Simulation summary

We ran harmonic transition-state theory on optB88-vdW//rev-vdW-DF2 on the decomposition of adsorbed Mo(NH$_{3}$)I to adsorbed MoI and NH$_{3}$ over the Mo/N-terminated (001) surface of β-Mo$_{2}$N (remark: the same calculation in rev-vdW-DF2 missed its lab check on barriers) and found that its log₁₀ of the forward rate constant k$_{f}$ (s⁻¹) at 200 °C is 4.7, its log₁₀ of the forward rate constant k$_{f}$ (s⁻¹) at 300 °C is 6.1 and its log₁₀ of the forward rate constant k$_{f}$ (s⁻¹) at 400 °C is 7.0.